Compound & Symmetry & Method & Lattice thermal conductivity estimated with the Slack equation at room temperature [W m-1 K-1] \\
\hline
CuGaSeS & I2$_1$2$_1$2$_1$, no. 24 & Slack's formula on r2SCAN's elastic constants & 4.5 \\
Sc$_2$Zr$_2$GeS$_8$ & C2/m, no. 12 & Slack's formula on r2SCAN's elastic constants & 5.8 \\
kusachiite (copper bismuth oxide) & - & Slack's formula on r2SCAN+U's elastic constants & 0.9 \\
B$_3$AsO$_6$ & P2$_1$2$_1$2$_1$, no. 19 & Slack's formula on r2SCAN+rVV10's elastic constants & 1.5 \\